DFT results

According to r2SCAN+rVV10, bismuth indium sulfide (Bi₃InS₆) (No. 36) has an electrons per atom (filled shells, Bi 6s) of 2.0, a band centre from the valence band top (filled shells, Bi 6s) of -9.68 eV, an electrons per atom (filled shells, Bi 6p) of 2.1, an electrons per atom (filled shells, In 5s) of 1.0, a band centre from the valence band top (filled shells, In 5s) of -6.40 eV and an electrons per atom (filled shells, In 5p) of 1.6.
At the r2SCAN+rVV10 level, ReSbO₂F₈ (No. 14) shows an electrons per atom (filled shells, O 2p) of 4.4, a band centre from the valence band top (filled shells, O 2p) of -1.88 eV, an electrons per atom (filled shells, F 2p) of 5.5 and a band centre from the valence band top (filled shells, F 2p) of -2.24 eV.
According to r2SCAN+rVV10, NO₂OsF₆ (No. 65) has an electrons per atom (filled shells, F 2p) of 5.5 and a band centre from the valence band top (filled shells, F 2p) of -3.93 eV.
At the r2SCAN+U level, Ni₇P₆O₂₄ (No. 2) shows an electrons per atom (filled shells, Ni 3d) of 8.1, a band centre from the Fermi level (filled shells, Ni 3d) of -2.91 eV, an electrons per atom (filled shells, P 3p) of 1.0, a band centre from the Fermi level (filled shells, P 3p) of -5.44 eV, an electrons per atom (filled shells, O 2p) of 5.0 and a band centre from the Fermi level (filled shells, O 2p) of -3.36 eV.
At the DFT (r2SCAN) level, Fr3Ag2F9 (P-3m1) shows an electrons per atom (filled shells, Ag 4d) of 9.0, a band centre from the valence band top (filled shells, Ag 4d) of -3.28 eV, an electrons per atom (filled shells, F 2p) of 5.6 and a band centre from the valence band top (filled shells, F 2p) of -1.95 eV.
According to DFT (r2SCAN), TiPdCuGa intermetallic (No. 216) has an electrons per atom (filled shells, Ti 3d) of 2.9, a band centre from the Fermi level (filled shells, Ti 3d) of -2.10 eV, an electrons per atom (filled shells, Pd 4d) of 9.2, a band centre from the Fermi level (filled shells, Pd 4d) of -4.00 eV, an electrons per atom (filled shells, Cu 3d) of 9.7 and a band centre from the Fermi level (filled shells, Cu 3d) of -3.39 eV.
At the r2SCAN+rVV10 level, thallium strontium iodide (TlSrI₃) (No. 63) shows an electrons per atom (filled shells, Tl 6s) of 2.0, a band centre from the valence band top (filled shells, Tl 6s) of -3.69 eV, an electrons per atom (filled shells, Tl 6p) of 0.9, an electrons per atom (filled shells, I 5p) of 5.6 and a band centre from the valence band top (filled shells, I 5p) of -1.12 eV.
At the DFT (r2SCAN) level, lithium metagermanate (No. 36) shows an electrons per atom (filled shells, Ge 4s) of 0.6, a band centre from the valence band top (filled shells, Ge 4s) of -6.55 eV, an electrons per atom (filled shells, Ge 4p) of 1.0, a band centre from the valence band top (filled shells, Ge 4p) of -3.49 eV, an electrons per atom (filled shells, O 2p) of 5.1 and a band centre from the valence band top (filled shells, O 2p) of -1.77 eV.
At the r2SCAN+U+rVV10 level, cesium iron iodide (Cs₃Fe₂I₈) (No. 12) shows an electrons per atom (filled shells, Cs 5p) of 6.0, a band centre from the Fermi level (filled shells, Cs 5p) of -8.27 eV, an electrons per atom (filled shells, Fe 3d) of 6.1, a band centre from the Fermi level (filled shells, Fe 3d) of -5.36 eV, an electrons per atom (filled shells, I 5p) of 5.6 and a band centre from the Fermi level (filled shells, I 5p) of -2.08 eV.
According to r2SCAN+rVV10, C₉H₁₆Cl₂NO₈Pr (No. 2) has an electrons per atom (filled shells, N 2p) of 3.1, a band centre from the valence band top (filled shells, N 2p) of -6.43 eV, an electrons per atom (filled shells, H 1s) of 0.5, a band centre from the valence band top (filled shells, H 1s) of -5.80 eV, an electrons per atom (filled shells, Pr 5d) of 1.1 and a band centre from the valence band top (filled shells, Pr 5d) of -3.69 eV.
According to DFT (r2SCAN), Rb₂KCmF₆ (No. 14) has an electrons per atom (filled shells, Rb 4p) of 6.0, a band centre from the valence band top (filled shells, Rb 4p) of -9.47 eV, an electrons per atom (filled shells, K 3p) of 6.0, a band centre from the valence band top (filled shells, K 3p) of -11.64 eV, an electrons per atom (filled shells, Cm 6d) of 1.0 and a band centre from the valence band top (filled shells, Cm 6d) of -3.75 eV.
At the DFT (r2SCAN) level, Rb4P2Se6·4H2O (Pnnm) shows an electrons per atom (filled shells, O 2p) of 5.0, a band centre from the valence band top (filled shells, O 2p) of -5.66 eV, an electrons per atom (filled shells, Se 4p) of 4.6 and a band centre from the valence band top (filled shells, Se 4p) of -1.76 eV.
According to DFT (r2SCAN), Ti₃VGa₂ intermetallic (No. 164) has an electrons per atom (filled shells, Ti 3d) of 2.9, a band centre from the Fermi level (filled shells, Ti 3d) of -1.54 eV, an electrons per atom (filled shells, V 3d) of 3.9, a band centre from the Fermi level (filled shells, V 3d) of -1.39 eV, an electrons per atom (filled shells, Ga 4s) of 1.2 and a band centre from the Fermi level (filled shells, Ga 4s) of -6.92 eV.
At the DFT (r2SCAN) level, TaNb14Ga (P4/mmm) shows an electrons per atom (filled shells, Ta 5d) of 3.9, a band centre from the Fermi level (filled shells, Ta 5d) of -1.76 eV, an electrons per atom (filled shells, Nb 4d) of 4.2, a band centre from the Fermi level (filled shells, Nb 4d) of -1.74 eV, an electrons per atom (filled shells, Ga 4s) of 1.1 and a band centre from the Fermi level (filled shells, Ga 4s) of -7.07 eV.
According to DFT (r2SCAN), bismuth magnesium aluminum oxide (Bi₂MgAlO₆) (No. 14) has an electrons per atom (filled shells, O 2p) of 5.1 and a band centre from the Fermi level (filled shells, O 2p) of -2.97 eV.
At the DFT (r2SCAN) level, Sc₁₂Ni₆Sn intermetallic (No. 204) shows an electrons per atom (filled shells, Sc 3d) of 1.9, a band centre from the Fermi level (filled shells, Sc 3d) of -1.52 eV, an electrons per atom (filled shells, Ni 3d) of 8.9, a band centre from the Fermi level (filled shells, Ni 3d) of -2.24 eV, an electrons per atom (filled shells, Sn 5s) of 1.4 and a band centre from the Fermi level (filled shells, Sn 5s) of -7.86 eV.
According to r2SCAN+rVV10, K2AuTaS4 (Fddd) has an electrons per atom (filled shells, K 3p) of 6.0, a band centre from the valence band top (filled shells, K 3p) of -13.46 eV, an electrons per atom (filled shells, Au 5d) of 9.5, a band centre from the valence band top (filled shells, Au 5d) of -3.49 eV, an electrons per atom (filled shells, Ta 5d) of 3.8 and an electrons per atom (filled shells, S 3p) of 4.7.
According to DFT (r2SCAN), calcium indium fluoride (CaInF₅) (No. 71) has an electrons per atom (filled shells, In 5s) of 0.4, a band centre from the valence band top (filled shells, In 5s) of -4.08 eV, an electrons per atom (filled shells, In 5p) of 0.5, a band centre from the valence band top (filled shells, In 5p) of -2.20 eV, an electrons per atom (filled shells, F 2p) of 5.7 and a band centre from the valence band top (filled shells, F 2p) of -1.10 eV.
According to r2SCAN+U, URb₃I₂Cl₆ (No. 12) has an electrons per atom (filled shells, Rb 4p) of 6.0, a band centre from the valence band top (filled shells, Rb 4p) of -10.04 eV, an electrons per atom (filled shells, U 6d) of 2.4, an electrons per atom (filled shells, U 5f) of 2.6, a band centre from the valence band top (filled shells, U 5f) of -2.28 eV and an electrons per atom (filled shells, I 5p) of 5.7.
At the r2SCAN+rVV10 level, lanthanum magnesium antimonide (LaMg₅Sb₄) (No. 164) shows an electrons per atom (filled shells, Sb 5p) of 4.7 and a band centre from the Fermi level (filled shells, Sb 5p) of -3.39 eV.
According to r2SCAN+rVV10, La6IrSb2 (P-62m) has an electrons per atom (filled shells, La 5d) of 2.2, a band centre from the Fermi level (filled shells, La 5d) of -1.74 eV, an electrons per atom (filled shells, La 4f) of 0.2, a band centre from the Fermi level (filled shells, La 4f) of -1.51 eV, an electrons per atom (filled shells, Ir 5d) of 7.9 and a band centre from the Fermi level (filled shells, Ir 5d) of -2.65 eV.
According to DFT (r2SCAN), cerium oxytelluride (No. 139) has an electrons per atom (filled shells, Te 5s) of 1.7, a band centre from the valence band top (filled shells, Te 5s) of -11.48 eV, an electrons per atom (filled shells, Te 5p) of 4.7 and a band centre from the valence band top (filled shells, Te 5p) of -2.98 eV.
According to DFT (r2SCAN), magnesium zinc tungsten oxide (Mg₂ZnWO₆) (No. 146) has an electrons per atom (filled shells, Zn 3d) of 9.9, a band centre from the valence band top (filled shells, Zn 3d) of -4.44 eV, an electrons per atom (filled shells, W 5d) of 3.0, a band centre from the valence band top (filled shells, W 5d) of -4.68 eV, an electrons per atom (filled shells, O 2p) of 5.1 and a band centre from the valence band top (filled shells, O 2p) of -2.61 eV.
According to r2SCAN+rVV10, C₄H₉NO₃ (No. 19) has an electrons per atom (filled shells, C 2p) of 2.6, a band centre from the valence band top (filled shells, C 2p) of -4.95 eV, an electrons per atom (filled shells, H 1s) of 0.6, a band centre from the valence band top (filled shells, H 1s) of -5.57 eV, an electrons per atom (filled shells, O 2p) of 4.8 and a band centre from the valence band top (filled shells, O 2p) of -2.81 eV.
At the DFT (r2SCAN) level, monoclinic LuAM shows an electrons per atom (filled shells, O 2p) of 5.0 and a band centre from the valence band top (filled shells, O 2p) of -2.01 eV.
According to DFT (r2SCAN), La₂Pd₃PtAl₄ intermetallic (No. 115) has an electrons per atom (filled shells, Pt 5d) of 9.0, a band centre from the Fermi level (filled shells, Pt 5d) of -3.79 eV, an electrons per atom (filled shells, Al 3p) of 2.0 and a band centre from the Fermi level (filled shells, Al 3p) of -2.77 eV.
At the DFT (r2SCAN) level, Pr3Ni4Ge4 (Immm) shows an electrons per atom (filled shells, Pr 5d) of 2.2, a band centre from the Fermi level (filled shells, Pr 5d) of -2.34 eV, an electrons per atom (filled shells, Ni 3d) of 8.9, a band centre from the Fermi level (filled shells, Ni 3d) of -1.80 eV, an electrons per atom (filled shells, Ge 4s) of 1.4 and a band centre from the Fermi level (filled shells, Ge 4s) of -8.85 eV.
At the DFT (r2SCAN) level, Na₈CmSi₆O₁₈ (No. 166) shows an electrons per atom (filled shells, Cm 6d) of 1.4, a band centre from the valence band top (filled shells, Cm 6d) of -3.47 eV, an electrons per atom (filled shells, Cm 5f) of 6.8, a band centre from the valence band top (filled shells, Cm 5f) of -1.57 eV, an electrons per atom (filled shells, Si 3p) of 0.9 and a band centre from the valence band top (filled shells, Si 3p) of -4.51 eV.
According to DFT (r2SCAN), MnNiAs6 (C2/m) has an electrons per atom (filled shells, Mn 3d) of 5.7, a band centre from the Fermi level (filled shells, Mn 3d) of -3.05 eV, an electrons per atom (filled shells, Ni 3d) of 8.8, a band centre from the Fermi level (filled shells, Ni 3d) of -2.90 eV, an electrons per atom (filled shells, As 4s) of 1.7 and a band centre from the Fermi level (filled shells, As 4s) of -11.39 eV.
According to DFT (r2SCAN), RhPd₁₄Sn intermetallic (No. 38) has an electrons per atom (filled shells, Sn 5p) of 2.5 and a band centre from the Fermi level (filled shells, Sn 5p) of -4.34 eV.
According to DFT (r2SCAN), yttrium magnesium gold silicide (Y₂MgAu₄Si₃) (No. 115) has an electrons per atom (filled shells, Y 4d) of 2.2, a band centre from the Fermi level (filled shells, Y 4d) of -2.61 eV, an electrons per atom (filled shells, Au 5d) of 9.6, a band centre from the Fermi level (filled shells, Au 5d) of -5.66 eV, an electrons per atom (filled shells, Si 3p) of 3.3 and a band centre from the Fermi level (filled shells, Si 3p) of -3.63 eV.
At the r2SCAN+rVV10 level, LiTl2GdCl6 (P-1) shows an electrons per atom (filled shells, Tl 6s) of 2.0, a band centre from the valence band top (filled shells, Tl 6s) of -2.64 eV, an electrons per atom (filled shells, Tl 6p) of 0.7, an electrons per atom (filled shells, Gd 5d) of 1.7, an electrons per atom (filled shells, Gd 4f) of 7.1 and a band centre from the valence band top (filled shells, Gd 4f) of -3.14 eV.